{"formula": "Mg8Se7S", "sg": "No. 216", "xc": "r²SCAN", "average volume per atom [Å^3/atom]": 26}
{"formula": "RbSrBO3", "sg": "P63/mmc", "xc": "r²SCAN", "shear modulus [GPa]": 20, "Young's modulus of elasticity [GPa]": 55}
{"formula": "Er4RuHg", "sg": "No. 216", "xc": "r2SCAN+rVV10", "elongation of the equilibrium morphology": 1, "flatness of the equilibrium crystal shape": 1, "Wulff area fraction of the main facet family [%]": 31, "average surface energy of the equilibrium crystal shape [J/m²]": 1.39, "ΔE_f (5 nm particle) [eV per atom]": -0.202, "sphericity Ψ of the equilibrium particle shape": 0.98}
{"formula": "TaRu7", "sg": "No. 187", "case": "temperature: 1600", "xc": "PET-MAD", "thermal expansion anisotropy (α_max − α_min along the cell axes) from 300 K to 1600 K in MD with a universal potential [ppm/°C]": 2.0}